First-principles data

the reaction 2 HfCp2Cl2(g) + 1/2 H2(g) + 2 SiH4(g) → HfSi2(s) + HfCl4(g) + 17/2 C2H2(g) + 3 CH4(g) was studied in RPBE//rev-vdW-DF2 (remark: this method missed its lab check, putting depositions too far uphill), where its electronic energy of reaction equals 14.49 eV, its reaction free energy at 200 °C with each gas at 1 bar equals 7.71 eV, its reaction free energy at 300 °C with each gas at 1 bar equals 6.35 eV and its reaction free energy at 400 °C with each gas at 1 bar equals 5.00 eV.